Computed values

- F-exchanged Ge(100)-(2×1):Cl (one Cl per dimer atom) with 6.3 Cl per nm² converted to F, removal of one surface atom as GeF4(g), 1.28 nm² surface cell: r2SCAN+rVV10 (remark: not checked against measurements; an upper bound) removal energy (at the easiest site found, with any ligands taken from the surface) 3.77 eV